Relaxed structures from a DFT study of the ligand transfer F* + SiBr4 → Br* + SiFBr3, which hands Br to a top Zn atom (originally bonded to 4 F and 1 O) on fluorinated wurtzite ZnO(10-10), with 11.9 F per nm²

They can include metastable forms and reference structures, such as a clean host or a free molecule. Learned potentials proposed many of the starting structures, and made any amorphous part.

A slab (Br4F32O48SiZn64), relaxed in r2SCAN+rVV10 with the first 72 atoms held:
149
Lattice="12.232 0 0 -5.4269 10.9622 0 0 0 30" pbc="T T F"
F 7.604 2.604 6
F 3.189 5.344 6
F -1.225 8.085 6
F 6.592 10.825 6
F 5.708 0.108 6.566
F 1.293 2.848 6.566
F 9.11 5.589 6.566
F 4.696 8.329 6.566
Zn 0.763 1.065 7.164
Zn 8.58 3.806 7.164
Zn 4.166 6.546 7.164
Zn -0.249 9.287 7.164
Zn 6.806 1.475 7.353
Zn 2.391 4.216 7.353
Zn -2.023 6.957 7.353
Zn 5.794 9.697 7.353
O 2.419 0.333 7.753
O 10.237 3.073 7.753
O 5.822 5.814 7.753
O 1.407 8.554 7.753
F 8.484 0.379 7.923
F 4.069 3.119 7.923
F -0.345 5.86 7.923
F 7.472 8.6 7.923
O 11.643 0.29 8.563
Zn 10.093 1.431 8.645
O 7.228 3.031 8.563
Zn 5.678 4.171 8.645
O 2.813 5.771 8.563
Zn 1.264 6.912 8.645
O -1.601 8.512 8.563
Zn -3.151 9.652 8.645
Zn 3.641 1.34 8.679
Zn -0.774 4.081 8.679
Zn 7.043 6.822 8.679
Zn 2.629 9.562 8.679
F 5.519 0.695 8.988
F 1.105 3.436 8.988
F 8.922 6.176 8.988
F 4.507 8.917 8.988
Zn 12.2 0.006 10.413
Zn 7.785 2.747 10.413
Zn 3.371 5.487 10.413
Zn -1.044 8.228 10.413
O 9.46 1.704 10.505
O 5.045 4.444 10.505
O 0.63 7.185 10.505
O -3.784 9.925 10.505
O 3.331 1.725 10.573
O -1.083 4.466 10.573
O 6.734 7.206 10.573
O 2.319 9.947 10.573
Zn 6.114 0.017 10.766
Zn 1.699 2.757 10.766
Zn -2.716 5.498 10.766
Zn 5.102 8.238 10.766
Zn 9.171 0.023 11.44
Zn 10.832 2.724 11.447
Zn 4.756 2.763 11.44
Zn 0.342 5.504 11.44
Zn 6.417 5.465 11.447
Zn -4.073 8.244 11.44
Zn 2.002 8.205 11.447
Zn -2.412 10.946 11.447
O 0.27 1.677 11.48
O 6.446 1.766 11.519
O 8.087 4.417 11.48
O 2.031 4.507 11.519
O -2.384 7.247 11.519
O 3.673 7.158 11.48
O -0.742 9.898 11.48
O 5.433 9.988 11.519
O 2.477 0.295 13.341
O 8.666 0.385 13.318
Zn 0.792 1.331 13.349
O 4.257 3.133 13.305
O 5.896 5.778 13.346
O -0.168 5.873 13.31
Zn 4.21 6.805 13.342
O 1.471 8.517 13.338
O 7.656 8.6 13.312
Zn -0.218 9.537 13.339
Zn 6.987 1.408 13.373
O 10.299 3.023 13.351
Zn 8.622 4.069 13.35
Zn 2.58 4.15 13.37
Zn -1.846 6.893 13.379
Zn 5.982 9.631 13.372
Zn 3.919 1.377 14.037
Zn -0.508 4.122 14.051
Zn 7.346 6.84 14.06
Zn 2.903 9.597 14.059
O 5.548 0.327 14.188
O 1.134 3.091 14.192
O 8.983 5.806 14.236
O 4.543 8.561 14.196
O 11.672 0.336 14.336
O 7.268 3.073 14.321
O 2.84 5.823 14.32
O -1.567 8.557 14.343
Zn 9.99 1.363 14.447
Zn 5.594 4.106 14.426
Zn 1.165 6.856 14.414
Zn -3.249 9.591 14.421
F 3.304 2.074 15.797
F 6.752 7.524 15.836
F -1.044 4.742 15.871
F 2.287 10.216 15.859
Zn 1.431 2.734 16.087
Zn 9.307 5.419 16.147
Zn 4.872 8.182 16.081
Zn 0.407 10.908 16.081
Zn 0.083 0.057 16.19
Zn 7.87 2.79 16.193
Zn 3.471 5.561 16.168
Zn -0.939 8.296 16.2
O 9.404 1.627 16.309
O 5.003 4.415 16.26
O 0.634 7.177 16.268
O -3.801 9.874 16.272
F 6.161 1.787 16.698
F 5.278 9.952 16.849
F 1.852 4.506 16.886
F -2.55 7.229 16.871
O 0.221 1.73 17.026
O 7.989 4.468 17.005
O 3.669 7.198 17.052
O -0.784 9.941 17.09
Zn 4.563 2.844 17.438
Zn 9.02 0.07 17.511
Zn 0.262 5.671 17.507
Zn 8.01 8.307 17.474
Zn 6.353 5.185 17.641
Zn 2.024 7.959 17.624
Zn 10.788 2.358 17.667
Zn -2.456 10.655 17.658
F 3.409 1.51 18.216
F 6.909 6.948 18.275
F 2.516 9.684 18.319
F 10.091 0.984 18.839
F 5.431 3.916 18.802
F 1.145 6.766 18.85
F -3.404 9.431 18.827
Br -1.27 4.441 18.87
F 7.396 1.372 18.975
Si 7.243 1.508 20.564
Br 5.123 1.262 20.995
Br 7.976 3.495 21.079
Br 2.983 10.908 21.52

A slab (Br4F32O48SiZn64), relaxed in r2SCAN+rVV10 with the first 72 atoms held:
149
Lattice="12.232 0 0 -5.4269 10.9622 0 0 0 30" pbc="T T F"
F 7.604 2.604 6
F 3.189 5.344 6
F -1.225 8.085 6
F 6.592 10.825 6
F 5.708 0.108 6.566
F 1.293 2.848 6.566
F 9.11 5.589 6.566
F 4.696 8.329 6.566
Zn 0.763 1.065 7.164
Zn 8.58 3.806 7.164
Zn 4.166 6.546 7.164
Zn -0.249 9.287 7.164
Zn 6.806 1.475 7.353
Zn 2.391 4.216 7.353
Zn -2.023 6.957 7.353
Zn 5.794 9.697 7.353
O 2.419 0.333 7.753
O 10.237 3.073 7.753
O 5.822 5.814 7.753
O 1.407 8.554 7.753
F 8.484 0.379 7.923
F 4.069 3.119 7.923
F -0.345 5.86 7.923
F 7.472 8.6 7.923
O 11.643 0.29 8.563
Zn 10.093 1.431 8.645
O 7.228 3.031 8.563
Zn 5.678 4.171 8.645
O 2.813 5.771 8.563
Zn 1.264 6.912 8.645
O -1.601 8.512 8.563
Zn -3.151 9.652 8.645
Zn 3.641 1.34 8.679
Zn -0.774 4.081 8.679
Zn 7.043 6.822 8.679
Zn 2.629 9.562 8.679
F 5.519 0.695 8.988
F 1.105 3.436 8.988
F 8.922 6.176 8.988
F 4.507 8.917 8.988
Zn 12.2 0.006 10.413
Zn 7.785 2.747 10.413
Zn 3.371 5.487 10.413
Zn -1.044 8.228 10.413
O 9.46 1.704 10.505
O 5.045 4.444 10.505
O 0.63 7.185 10.505
O -3.784 9.925 10.505
O 3.331 1.725 10.573
O -1.083 4.466 10.573
O 6.734 7.206 10.573
O 2.319 9.947 10.573
Zn 6.114 0.017 10.766
Zn 1.699 2.757 10.766
Zn -2.716 5.498 10.766
Zn 5.102 8.238 10.766
Zn 9.171 0.023 11.44
Zn 10.832 2.724 11.447
Zn 4.756 2.763 11.44
Zn 0.342 5.504 11.44
Zn 6.417 5.465 11.447
Zn -4.073 8.244 11.44
Zn 2.002 8.205 11.447
Zn -2.412 10.946 11.447
O 0.27 1.677 11.48
O 6.446 1.766 11.519
O 8.087 4.417 11.48
O 2.031 4.507 11.519
O -2.384 7.247 11.519
O 3.673 7.158 11.48
O -0.742 9.898 11.48
O 5.433 9.988 11.519
O 2.488 0.289 13.346
O 8.666 0.388 13.309
Zn 0.811 1.331 13.342
O 10.295 3.041 13.342
O 4.252 3.132 13.31
O 5.887 5.773 13.347
O -0.164 5.874 13.306
Zn 4.199 6.797 13.342
O 1.47 8.513 13.34
O 7.658 8.606 13.316
Zn -0.215 9.541 13.346
Zn 6.991 1.41 13.372
Zn 2.573 4.149 13.374
Zn 8.609 4.075 13.35
Zn -1.847 6.889 13.38
Zn 5.98 9.63 13.374
Zn 3.921 1.378 14.045
Zn -0.501 4.121 14.045
Zn 2.907 9.595 14.045
Zn 7.308 6.863 14.074
O 5.554 0.338 14.199
O 1.136 3.085 14.213
O 8.947 5.824 14.221
O 4.541 8.552 14.186
O 11.689 0.341 14.316
O 7.252 3.078 14.329
O 2.848 5.81 14.339
O -1.557 8.549 14.347
Zn 10.009 1.363 14.412
Zn 5.577 4.114 14.436
Zn 1.172 6.849 14.424
Zn -3.234 9.58 14.428
F 3.324 2.053 15.828
F -1.087 4.823 15.823
F 2.297 10.235 15.83
F 6.702 7.519 15.866
Zn 1.439 2.711 16.107
Zn 9.243 5.447 16.121
Zn 4.821 8.187 16.087
Zn 0.428 10.916 16.089
Zn 0.095 0.054 16.169
Zn 7.896 2.788 16.173
Zn 3.466 5.542 16.2
Zn -0.917 8.27 16.209
O 9.442 1.653 16.255
O 5.016 4.4 16.29
O 0.635 7.125 16.28
O -3.801 9.86 16.278
F 5.217 10.01 16.712
F 6.279 1.728 16.863
F 1.837 4.49 16.899
F -2.537 7.217 16.878
O 3.597 7.211 17.043
O 0.242 1.696 17.059
O 8.046 4.425 17.059
O -0.782 9.936 17.056
Zn 9.037 0.101 17.453
Zn 4.609 2.811 17.453
Zn 0.135 5.569 17.457
Zn 8.023 8.318 17.497
Zn 10.801 2.4 17.639
Zn 6.395 5.13 17.69
Zn 1.97 7.945 17.684
Zn -2.439 10.652 17.653
F -0.965 4.172 18.235
F 3.495 1.472 18.262
F 7.064 6.862 18.29
F 2.544 9.724 18.28
F 9.869 1.188 18.823
F 5.457 3.872 18.832
F -3.365 9.435 18.837
F 5.784 9.122 19.131
Br 0.665 6.898 19.421
Br 4.505 6.59 20.336
Si 5.463 8.541 20.58
Br 4.106 9.949 21.534
Br 7.342 8.359 21.656

A slab (BrF31O48Zn64), relaxed in r2SCAN+rVV10 with the first 72 atoms held:
144
Lattice="12.232 0 0 -5.4269 10.9622 0 0 0 30" pbc="T T F"
F 7.604 2.604 6
F 3.189 5.344 6
F -1.225 8.085 6
F 6.592 10.825 6
F 5.708 0.108 6.566
F 1.293 2.848 6.566
F 9.11 5.589 6.566
F 4.696 8.329 6.566
Zn 0.763 1.065 7.164
Zn 8.58 3.806 7.164
Zn 4.166 6.546 7.164
Zn -0.249 9.287 7.164
Zn 6.806 1.475 7.353
Zn 2.391 4.216 7.353
Zn -2.023 6.957 7.353
Zn 5.794 9.697 7.353
O 2.419 0.333 7.753
O 10.237 3.073 7.753
O 5.822 5.814 7.753
O 1.407 8.554 7.753
F 8.484 0.379 7.923
F 4.069 3.119 7.923
F -0.345 5.86 7.923
F 7.472 8.6 7.923
O 11.643 0.29 8.563
Zn 10.093 1.431 8.645
O 7.228 3.031 8.563
Zn 5.678 4.171 8.645
O 2.813 5.771 8.563
Zn 1.264 6.912 8.645
O -1.601 8.512 8.563
Zn -3.151 9.652 8.645
Zn 3.641 1.34 8.679
Zn -0.774 4.081 8.679
Zn 7.043 6.822 8.679
Zn 2.629 9.562 8.679
F 5.519 0.695 8.988
F 1.105 3.436 8.988
F 8.922 6.176 8.988
F 4.507 8.917 8.988
Zn 12.2 0.006 10.413
Zn 7.785 2.747 10.413
Zn 3.371 5.487 10.413
Zn -1.044 8.228 10.413
O 9.46 1.704 10.505
O 5.045 4.444 10.505
O 0.63 7.185 10.505
O -3.784 9.925 10.505
O 3.331 1.725 10.573
O -1.083 4.466 10.573
O 6.734 7.206 10.573
O 2.319 9.947 10.573
Zn 6.114 0.017 10.766
Zn 1.699 2.757 10.766
Zn -2.716 5.498 10.766
Zn 5.102 8.238 10.766
Zn 9.171 0.023 11.44
Zn 10.832 2.724 11.447
Zn 4.756 2.763 11.44
Zn 0.342 5.504 11.44
Zn 6.417 5.465 11.447
Zn -4.073 8.244 11.44
Zn 2.002 8.205 11.447
Zn -2.412 10.946 11.447
O 0.27 1.677 11.48
O 6.446 1.766 11.519
O 8.087 4.417 11.48
O 2.031 4.507 11.519
O -2.384 7.247 11.519
O 3.673 7.158 11.48
O -0.742 9.898 11.48
O 5.433 9.988 11.519
O 2.48 0.296 13.341
O 8.662 0.385 13.311
Zn 0.796 1.331 13.347
O 10.297 3.03 13.345
O 4.248 3.131 13.308
O 5.896 5.776 13.346
O -0.165 5.871 13.311
Zn 4.208 6.801 13.343
O 1.465 8.519 13.336
O 7.66 8.601 13.311
Zn -0.216 9.554 13.347
Zn 6.984 1.405 13.373
Zn 8.614 4.069 13.352
Zn 2.572 4.151 13.375
Zn -1.842 6.893 13.376
Zn 5.987 9.628 13.371
Zn 2.908 9.591 14.041
Zn 3.907 1.384 14.059
Zn -0.508 4.121 14.054
Zn 7.348 6.84 14.058
O 5.545 0.344 14.215
O 1.133 3.086 14.206
O 8.983 5.806 14.232
O 4.546 8.559 14.193
O 11.675 0.335 14.332
O 7.257 3.069 14.325
O 2.842 5.821 14.328
O -1.566 8.56 14.334
Zn 9.995 1.365 14.424
Zn 5.585 4.108 14.424
Zn 1.167 6.856 14.416
Zn -3.246 9.592 14.423
F 3.291 2.052 15.834
F 6.749 7.538 15.824
F 2.292 10.213 15.834
F -1.048 4.744 15.869
Zn 1.413 2.732 16.105
Zn 9.309 5.431 16.147
Zn 4.871 8.179 16.079
Zn 0.421 10.929 16.107
Zn 0.085 0.065 16.186
Zn 7.882 2.804 16.186
Zn 3.466 5.552 16.184
Zn -0.935 8.297 16.188
O 9.406 1.631 16.274
O 4.994 4.391 16.261
O 0.631 7.174 16.269
O -3.799 9.888 16.271
F 6.267 1.741 16.879
F 1.84 4.505 16.893
F -2.555 7.241 16.863
F 5.272 9.955 16.854
O 0.196 1.728 17.047
O 7.974 4.487 16.986
O 3.654 7.205 17.045
O -0.786 9.94 17.072
Zn 9.007 0.055 17.445
Zn 4.595 2.838 17.469
Zn 0.25 5.676 17.517
Zn 8.008 8.321 17.47
Zn 6.345 5.199 17.643
Zn 2.015 7.973 17.63
Zn 10.756 2.351 17.679
Zn -2.445 10.657 17.666
F 3.499 1.479 18.266
F 6.892 6.969 18.259
F 2.453 9.732 18.29
F 9.879 1.064 18.832
F 5.412 3.967 18.814
F -3.408 9.437 18.824
Br -1.3 4.448 18.865
F 1.134 6.777 18.85
